[r2SCAN+rVV10, averaged at 300 K] vacancy-ordered double perovskite rubidium hexabromoplatinate: ⟨m_h*⟩ = 1.44 m0
[a calculation of effective masses (r2SCAN on HSE06's structure, without spin-orbit coupling)] zircon-type yttrium arsenate [I4_1/amd]: ⟨m_h*⟩ = 3.27 m0, m*_DOS,e = 0.49 m0, m*_e along the lightest axis = 0.47 m0, maximum directional electron effective mass = 0.51 m0, energy separation to the next conduction band at the CBM = 2.00 eV, hole density-of-states effective mass = 5.19 m0
[r2SCAN, averaged at 300 K] tetragonal lithium iron antimonide Li4FeSb2 [P4_122]: ⟨m_h*⟩ = 0.44 m0
[r2SCAN+rVV10, averaged at 300 K] rhombohedral potassium yttrium telluride KYTe2 [R-3m]: ⟨m_h*⟩ = 0.53 m0